First-principles data

At the DFT-PBE level, ScAlN$_2$ [#156] ((0001) in-plane biaxial strain of +3%) shows an energy relative to the unstrained cell of 13.01 meV/atom and a mean in-plane stress, positive in tension of 4.973 GPa.
According to DFT-PBEsol, Y3GaO6 [Cmc21] (+1% uniaxial strain along [001]) has an energy relative to the unstrained cell of 0.970 meV/atom and a uniaxial stress, positive in tension of 2.562 GPa.
According to GFN1-xTB (tight binding), InGa$_3$P$_4$ [#160] (+3% (0001) biaxial strain, out-of-plane dimension fixed) has an energy relative to the unstrained cell of 20.07 meV/atom and a mean in-plane stress, positive in tension of 4.316 GPa.
At the rev-vdW-DF2 level, PtPdSe$_2$S$_2$ [#4] (uniaxial [100] strain of +3%, laterally clamped) shows an energy relative to the unstrained cell of 9.149 meV/atom and a uniaxial stress, positive in tension of 4.664 GPa.
According to DFT-PBE, θ-Al$_2$O$_3$ [#12] ((001) in-plane biaxial strain of +0.5%) has an energy relative to the unstrained cell of 0.585 meV/atom and a mean in-plane stress, positive in tension of 1.946 GPa.
At the DFT-PBEsol level, rhombohedral double perovskite Ba$_2$BiTaO$_6$ ((10$\bar{1}$0) in-plane biaxial strain of +1.5%) shows an energy relative to the unstrained cell of 1.288 meV/atom and a mean in-plane stress, positive in tension of 1.946 GPa.
At the PET-MAD-S 1.6 (machine-learned potential) level, InGaO3 [R32] (-2% biaxial strain in the (0001) plane) shows an energy relative to the unstrained cell of 11.57 meV/atom and a mean in-plane stress, positive in tension of -8.479 GPa.
At the DFT-PBEsol level, LaYTa2O8 [P2] (+2% biaxial strain in the (010) plane, other dimensions held) shows an energy relative to the unstrained cell of 11.89 meV/atom and a mean in-plane stress, positive in tension of 7.486 GPa.
According to DFT-PBEsol, GeSiO$_4$ [#65] (uniaxial [010] strain of +2%) has an energy relative to the unstrained cell of 4.620 meV/atom and a uniaxial stress, positive in tension of 8.873 GPa.
At the DFT-PBE level, tetragonal BaTiO$_3$ [#99] (uniaxial [100] strain of -0.5%) shows an energy relative to the unstrained cell of 0.189 meV/atom and a uniaxial stress, positive in tension of -0.906 GPa.
At the PET-OMAD-S (machine-learned potential) level, YNbO$_4$ [#14] ((100) in-plane biaxial strain of -0.5%) shows an energy relative to the unstrained cell of 0.597 meV/atom and a mean in-plane stress, positive in tension of -1.476 GPa.
According to SevenNet-0 (machine-learned potential), W$_5$Mo$_3$ [#3] ([001]–[010] shear strain: +3.38%) has an energy relative to the unstrained cell of 1.168 meV/atom and a shear stress of 0.717 GPa.
At the DFT-PBE level, Sr$_2$TiSnO$_6$ [#87] ((001) in-plane biaxial strain of -2.4%) shows an energy relative to the unstrained cell of 13.53 meV/atom and a mean in-plane stress, positive in tension of -6.960 GPa.
According to PET-OMAD-S (machine-learned potential), Ti$_3$C$_2$Ge MAX phase ((0001) in-plane biaxial strain of +2.4%) has an energy relative to the unstrained cell of 15.20 meV/atom and a mean in-plane stress, positive in tension of 8.188 GPa.
At the DFT-r2SCAN level, zinc-blende ZnS [#216] (uniaxial [110] strain of -0.8%) shows an energy relative to the unstrained cell of 0.434 meV/atom and a uniaxial stress, positive in tension of -0.804 GPa.
According to GFN1-xTB (tight binding), PtNi$_3$Si$_4$ [#6] (+1.5% (001) biaxial strain, out-of-plane dimension fixed) (remark: doubtful: it relaxed to a cell whose proportions differ from the given one's by over 8%) has an energy relative to the unstrained cell of 4.014 meV/atom and a mean in-plane stress, positive in tension of 2.613 GPa.